{"compound": "HgTeCl", "space_group": "No. 2", "system": "two-dimensional (2D) nanosheet, 2 monolayers", "method": "HSE06+D3", "energy of cleavage [J/m2]": 0.30}
{"compound": "SbSeO", "space_group": "No. 5", "system": "two-dimensional (2D) nanosheet, 2 monolayers", "method": "rVV10", "energy of cleavage [J/m2]": 0.53}
{"compound": "ZrSe2I2", "space_group": "No. 12", "system": "two-dimensional (2D) nanosheet, thickness 1 layer", "method": "r2SCAN+D3(BJ)", "energy of cleavage [J/m2]": 0.22}
{"compound": "VSe2H", "space_group": "R3m", "system": "sheet, 5 layers", "method": "r2SCAN+D3(BJ)", "energy of cleavage [J/m2]": 0.50}
{"compound": "MnAsSe4", "space_group": "No. 12", "system": "two-dimensional (2D) nanosheet, thickness 1 layer", "method": "rVV10", "energy of cleavage [J/m2]": 0.44}
{"compound": "ZrSn2SSe5", "space_group": "Cm", "system": "sheet, 2 layers", "method": "r2SCAN+D3(BJ)", "energy of cleavage [J/m2]": 0.31}
{"compound": "scandium(III) selenide (Sc2Se3)", "space_group": "No. 164", "system": "two-dimensional (2D) nanosheet, thickness 1 layer", "method": "SCAN+rVV10", "energy of cleavage [J/m2]": 0.21}
{"compound": "CaSn2S5", "space_group": "Pmmn", "system": "sheet, 1 layer", "method": "r2SCAN+D3(BJ)", "energy of cleavage [J/m2]": 0.25}
{"compound": "NiO2", "space_group": "P63mc", "system": "sheet, 4 layers", "method": "HSE06+D3", "energy of cleavage [J/m2]": 0.29}
{"compound": "AuAsTe", "space_group": "No. 29", "system": "two-dimensional (2D) nanosheet, thickness 1 layer", "method": "HSE06+D3", "energy of cleavage [J/m2]": 0.34}
{"compound": "Cu2Bi2O2SSe", "space_group": "P4mm", "system": "sheet, 1 layer", "method": "r2SCAN+D3(BJ)", "energy of cleavage [J/m2]": 2.11}
{"compound": "Cu2CrS4", "space_group": "No. 111", "system": "two-dimensional (2D) nanosheet, 2 monolayers", "method": "rVV10", "energy of cleavage [J/m2]": 0.40}
{"compound": "AsSe2", "space_group": "No. 12", "system": "two-dimensional (2D) nanosheet, thickness 1 layer", "method": "r2SCAN+D3(BJ)", "energy of cleavage [J/m2]": 0.34}
{"compound": "In7GaSe5S3", "space_group": "No. 6", "system": "two-dimensional (2D) nanosheet, 2 monolayers", "method": "SevenNet-0+D3(BJ) (machine-learned potential)", "energy of cleavage [J/m2]": 0.28}
{"compound": "α-ZrNCl", "space_group": "Pmmn", "system": "sheet, 1 layer", "method": "r2SCAN+rVV10", "energy of cleavage [J/m2]": 0.22}
{"compound": "BiSb3Te6", "space_group": "No. 6", "system": "two-dimensional (2D) nanosheet, thickness 1 layer", "method": "r2SCAN+D3(BJ)", "energy of cleavage [J/m2]": 0.30}
{"compound": "HfSn2S3Se3", "space_group": "R3", "system": "sheet, 1 layer", "method": "r2SCAN+D3(BJ)", "energy of cleavage [J/m2]": 0.29}
{"compound": "Pb5SnSe6", "space_group": "No. 38", "system": "two-dimensional (2D) nanosheet, 2 monolayers", "method": "r2SCAN+rVV10", "energy of cleavage [J/m2]": 0.49}
{"compound": "SiSSe", "space_group": "No. 14", "system": "two-dimensional (2D) nanosheet, thickness 1 layer", "method": "PET-OMAD-S+D3(BJ) (machine-learned potential)", "energy of cleavage [J/m2]": 0.37}
{"compound": "InSbSeTe2", "space_group": "R-3m", "system": "sheet, 1 layer", "method": "HSE06+D3", "energy of cleavage [J/m2]": 0.23}
{"compound": "BSe", "space_group": "Fmm2", "system": "sheet, 1 layer", "method": "rVV10", "energy of cleavage [J/m2]": 0.34}
{"compound": "CaBi2S4", "space_group": "No. 166", "system": "two-dimensional (2D) nanosheet, 2 monolayers", "method": "HSE06+D3", "energy of cleavage [J/m2]": 0.22}
{"compound": "In2Ga4Te5Se", "space_group": "Cm", "system": "sheet, 1 layer", "method": "PET-OMAD-S+D3(BJ) (machine-learned potential)", "energy of cleavage [J/m2]": 0.50}
{"compound": "WSnS4", "space_group": "Cm", "system": "sheet, 1 layer", "method": "rVV10", "energy of cleavage [J/m2]": 0.42}
{"compound": "CaTlSCl", "space_group": "No. 160", "system": "two-dimensional (2D) nanosheet, thickness 1 layer", "method": "optB88-vdW", "energy of cleavage [J/m2]": 0.44}
{"compound": "ScBiSb2Se6", "space_group": "Cm", "system": "sheet, 1 layer", "method": "MACE-MPA-0+D3(BJ) (machine-learned potential)", "energy of cleavage [J/m2]": 0.41}
{"compound": "C3N2H4I", "space_group": "No. 12", "system": "two-dimensional (2D) nanosheet, 2 monolayers", "method": "r2SCAN+D4", "energy of cleavage [J/m2]": 0.25}
{"compound": "AlAsSiS", "space_group": "No. 156", "system": "two-dimensional (2D) nanosheet, 2 monolayers", "method": "rVV10", "energy of cleavage [J/m2]": 0.33}
{"compound": "vanadyl phosphate (VPO5)", "space_group": "No. 129", "system": "two-dimensional (2D) nanosheet, thickness 1 layer", "method": "LDA", "energy of cleavage [J/m2]": 0.45}
{"compound": "Hf3TiS3Se5", "space_group": "No. 6", "system": "two-dimensional (2D) nanosheet, 2 monolayers", "method": "r2SCAN+rVV10", "energy of cleavage [J/m2]": 0.33}
{"compound": "HfZr3Se8", "space_group": "No. 166", "system": "two-dimensional (2D) nanosheet, thickness 1 layer", "method": "SevenNet-l3i5+D3(BJ) (machine-learned potential)", "energy of cleavage [J/m2]": 0.40}
{"compound": "TiSbSe4", "space_group": "C2/m", "system": "sheet, 2 layers", "method": "rVV10", "remark": "doubtful", "energy of cleavage [J/m2]": 0.42}